First-principles data

DFT (r2SCAN) run on Cu2S (space group R-3m) finished: shear modulus of elasticity = 11.6 GPa, Young's modulus E = 30.0 GPa, Poisson's coefficient ν = 0.29, density ρ = 4.40 g/cm³, B = 18.0 GPa, Ranganathan–Ostoja-Starzewski anisotropy index = 9.8 [experiment: Cu2S (rhombic, P21/c): density = 5.6 g/cm³ (288 to 298 K)]
DFT (r2SCAN) run on intermetallic HfNb₃V₈ (space group P3m1) finished: shear modulus of elasticity = 23.9 GPa, Young's modulus E = 68.9 GPa, Poisson's coefficient ν = 0.44, density ρ = 7.82 g/cm³, B = 184 GPa, Ranganathan–Ostoja-Starzewski anisotropy index = 0.28
r2SCAN+rVV10 run on NiCoTe4 (space group C2/m) finished: shear modulus of elasticity = 22.8 GPa, Young's modulus E = 59.4 GPa, Poisson's coefficient ν = 0.31, density ρ = 7.67 g/cm³, B = 41.7 GPa, Ranganathan–Ostoja-Starzewski anisotropy index = 2.5
DFT (r2SCAN) run on barium rhodium boride (Ba₃Rh₇B₂) (space group R3̄m) finished: shear modulus of elasticity = 42.1 GPa, Young's modulus E = 112 GPa, Poisson's coefficient ν = 0.33, density ρ = 9.14 g/cm³, B = 113 GPa, Ranganathan–Ostoja-Starzewski anisotropy index = 0.82
DFT (r2SCAN) run on HfTiFe₂Co₂Al₂ (space group P4̄m2) finished: shear modulus of elasticity = 141 GPa, Young's modulus E = 341 GPa, Poisson's coefficient ν = 0.21, density ρ = 8.38 g/cm³, B = 199 GPa, Ranganathan–Ostoja-Starzewski anisotropy index = 0.00
DFT (r2SCAN) run on Na3MoO4F (space group Pnma) finished: shear modulus of elasticity = 22.1 GPa, Young's modulus E = 55.7 GPa, Poisson's coefficient ν = 0.26, density ρ = 3.10 g/cm³, B = 36.8 GPa, Ranganathan–Ostoja-Starzewski anisotropy index = 0.35
DFT (r2SCAN) run on PrScSi (space group I4/mmm) finished: shear modulus of elasticity = 47.7 GPa, Young's modulus E = 117 GPa, Poisson's coefficient ν = 0.22, density ρ = 4.75 g/cm³, B = 70.2 GPa, Ranganathan–Ostoja-Starzewski anisotropy index = 0.24
DFT (r2SCAN) run on intermetallic Mg₃HfIn₄ (space group I4/mmm) finished: shear modulus of elasticity = 23.9 GPa, Young's modulus E = 63.5 GPa, Poisson's coefficient ν = 0.33, density ρ = 6.73 g/cm³, B = 60.6 GPa, Ranganathan–Ostoja-Starzewski anisotropy index = 0.81
DFT (r2SCAN) run on intermetallic La₂ZrIr₄Ga₃ (space group P4̄m2) finished: shear modulus of elasticity = 36.8 GPa, Young's modulus E = 101 GPa, Poisson's coefficient ν = 0.38, density ρ = 11.3 g/cm³, B = 136 GPa, Ranganathan–Ostoja-Starzewski anisotropy index = 0.60
DFT (r2SCAN) run on intermetallic Ti₂NiPd₆ (space group Fmmm) finished: shear modulus of elasticity = 62.0 GPa, Young's modulus E = 167 GPa, Poisson's coefficient ν = 0.34, density ρ = 10.1 g/cm³, B = 178 GPa, Ranganathan–Ostoja-Starzewski anisotropy index = 0.65
DFT (r2SCAN) run on Ca₁₀Si₆F (space group I4̄2m) finished: shear modulus of elasticity = 28.0 GPa, Young's modulus E = 70.0 GPa, Poisson's coefficient ν = 0.25, density ρ = 2.29 g/cm³, B = 46.2 GPa, Ranganathan–Ostoja-Starzewski anisotropy index = 0.88
DFT (r2SCAN) run on ordered Ta₀.₂Nb₀.₈ (space group I4/m) finished: shear modulus of elasticity = 34.5 GPa, Young's modulus E = 97.3 GPa, Poisson's coefficient ν = 0.41, density ρ = 10.2 g/cm³, B = 181 GPa, Ranganathan–Ostoja-Starzewski anisotropy index = 0.99